Computed values

Q: What does RPBE give for the asymmetric 38.8° grain boundary (-8 -11 10)/(16 -5 -2) (Σ95) in CsCl-type NiAl (remark: not checked against measurements)?
A: The grain boundary energy is 1.04 J/m².

Task: estimate the DFT-PBEsol result for the Σ5 (210)[001] symmetric tilt grain boundary in diamond-cubic C (remark: not checked against measurements).
Answer: grain boundary energy 2.731 J/m²

Task: estimate the DFT-r2SCAN result for the Σ89 (994)[1-10] symmetric tilt grain boundary in bcc W (remark: this method missed its lab check).
Answer: grain boundary energy 2.999 J/m² and excess volume per area 0.32 Å

Q: What does DFT-r2SCAN give for the asymmetric 14.6° tilt grain boundary about [0001], (5 -9 4 0)/(1 -3 2 0) in hcp Ru (remark: not checked against measurements)?
A: The grain boundary energy is 1.75 J/m².

Q: What does RPBE give for the Σ39 (752)[-111] symmetric tilt grain boundary in CsCl-type RhAl (remark: not checked against measurements)?
A: The grain boundary energy is 1.320 J/m².

Q: What does DFT-r2SCAN give for the (-3 1 7)//(0 0 -1) asymmetric boundary (59°) in MnP-structured NiSi (remark: not checked against measurements; a lower structure may exist)?
A: The grain boundary energy is 1.2 J/m².

Q: What does DFT-PBEsol give for the Σ17 (530)[001] symmetric tilt grain boundary in C11b MoSi2 (remark: not checked against measurements)?
A: The grain boundary energy is 1.741 J/m².

Q: What does RPBE give for the asymmetric 51.7° grain boundary (6 -8 5)/(2 0 -1) (Σ25) in fcc Cu (remark: not checked against measurements)?
A: The grain boundary energy is 0.74 J/m².

Q: What does DFT-PBEsol give for the Σ73 (981)[-111] symmetric tilt grain boundary in fcc Al (remark: the same calculation in r2SCAN missed its lab check; a lower structure may exist; may depend on the cell's size)?
A: The grain boundary energy is 0.357 J/m².

Q: What does RPBE give for (10-12)[1-210] symmetric tilt grain boundary in hcp Re (remark: the same calculation in r2SCAN missed its lab check)?
A: The grain boundary energy is 0.640 J/m².

Q: What does DFT-r2SCAN give for the Σ15 (5-12)[11-2] symmetric tilt grain boundary in fcc Au (remark: this method missed its lab check)?
A: The grain boundary energy is 0.417 J/m² and the excess volume per area is 0.31 Å.

Task: estimate the DFT-PBEsol result for the asymmetric 26.5° grain boundary (7 -12 4)/(-13 -6 2) (Σ19) in bcc Mo (remark: not checked against measurements).
Answer: grain boundary energy 1.51 J/m²